Calculated properties

Task: estimate the DFT-HSE06 result for the (11-20) surface plane of FeCo₃ (R-3m, No. 166) (7.4 Å thick film).
Answer: work function 4.13 eV